DFT results

Crystal	Symmetry	Case	Functional	Remark	Formation energy [eV]
magnesium metaniobate (MgNb2O6)	P21/c	neutral native oxygen interstitial (O(i)), 36-atom supercell, referenced to the pure elements	BLYP	doubtful: it includes the strain energy of another functional's geometry	2.14
LaRuRhAs2	I-4m2	neutral Rh vacancy, 25-atom cell, from the pure elements	r2SCAN	-	0.94
Mg3YCu8	P1	neutral magnesium on the copper site (MgCu) (site 1 of 4), 36-atom supercell, referenced to the pure elements	SevenNet-l3i5 (machine-learned potential)	-	0.47
Ba3InSe4Cl	I4/mcm	neutral indium-site vacancy (VIn), 36-atom supercell, referenced to the pure elements	PET-OMat-S+D3(BJ) (machine-learned potential)	-	3.39
Mn2Co3Ga	P-3m1	neutral cobalt on the gallium site (CoGa), 36-atom supercell, referenced to the pure elements	r2SCAN	-	0.34
RbGeO6I	P312	neutral interstitial helium atom (He(i)), 27-atom supercell, referenced to the pure elements	PBEsol+D3(BJ)	doubtful: it includes the strain energy of another functional's geometry	0.08
La2Rh4AuAs3	P-4m2	neutral native rhodium interstitial (Rh(i)), 30-atom supercell, referenced to the pure elements	r2SCAN	-	1.63
TaMnCo2	Fm-3m	neutral cobalt-site vacancy (VCo), 32-atom supercell, referenced to the pure elements	PBEsol	-	1.47
CoAl6Si2	P31m	neutral aluminum-site vacancy (VAl) (12-fold site), 27-atom supercell, referenced to the pure elements	HSE06	doubtful: it includes the strain energy of another functional's geometry	1.79
CaY3Ag4	P4/mmm	neutral native yttrium interstitial (Y(i)), 32-atom supercell, referenced to the pure elements	HSE06	doubtful: it includes the strain energy of another functional's geometry	3.50
Sn3GeO8	Cm	neutral native oxygen interstitial (O(i)), 36-atom supercell, referenced to the pure elements	MACE-MPA-0 (machine-learned potential)	-	1.45
LaAsS	Pnma	neutral lanthanum-site vacancy (VLa), 48-atom supercell, referenced to the pure elements	r²SCAN+rVV10	-	8.35
Y8Si3Te3Se	R-3m	neutral silicon-site vacancy (VSi), 30-atom supercell, referenced to the pure elements	HSE06	doubtful: it includes the strain energy of another functional's geometry	2.67
Ni3AgIn2	P-6m2	neutral Ag-on-Ni antisite, 36-atom cell, from the pure elements	LDA	doubtful: it includes the strain energy of another functional's geometry	0.15
lithium yttrium double tungstate (LiYW2O8)	P2/c	neutral oxygen-site vacancy (VO) (site 4 of 4), 48-atom supercell, referenced to the pure elements	r²SCAN+D3(BJ)	-	5.41
InGa7P5As3	Pm	neutral arsenic on the phosphorus site (AsP) (site 3 of 5), 32-atom supercell, referenced to the pure elements	SevenNet-0+D3(BJ) (machine-learned potential)	-	0.13